With DFT (LDA), we obtain for MoNb$_2$S$_6$Se$_2$W [P1] (-3% biaxial strain in the (001) plane) (remark: doubtful: the cells may differ in a second way, such as a distortion that only some of them made, so their differences needn't come from the stated change) a density of states within about 0.4 eV of the Fermi energy of 0.503 states/eV per atom.
Calculations on F$_6$H$_8$N$_2$Ti [P-3m1] with HSE06+D3 yield a theoretical smallest direct gap of 7.196 eV and a median optical transition energy of 14.64 eV.
With DFT-r2SCAN, we obtain for Li$_2$SeTa$_2$Te$_3$ [P3m1] (remark: doubtful) an electron band mass of 0.40 m_e.
With PET-MAD-S 1.6 (machine-learned potential), we obtain for AuSbSn [P-43m] a formation energy of 0.04 eV per atom.
With DFT-HSE06, we obtain for GeMn$_4$SiTa$_2$ [P4/mmm] (remark: doubtful: it relaxed to a cell whose proportions differ from the given one's by over 8%) a wavenumber of the lowest-lying optical phonon at the Brillouin zone centre (negative if imaginary) of 65.28 cm⁻¹.
Calculations on AsSc$_4$Te$_4$ [C2/m] with PET-OMAD-S (machine-learned potential) yield a formation energy of -1.31 eV per atom.
Calculations on CaLa$_2$Nb$_2$O$_9$ [I4/mmm] with DFT-r2SCAN (remark: doubtful) yield a harmonic average of the effective mass of holes over crystal directions of 2.588 m_e.
Calculations on Fr$_8$Te$_8$TiZr [Amm2] with PET-MAD-S 1.6 (machine-learned potential) (remark: without LO-TO splitting) yield a top zone-centre optical mode of 275 cm⁻¹.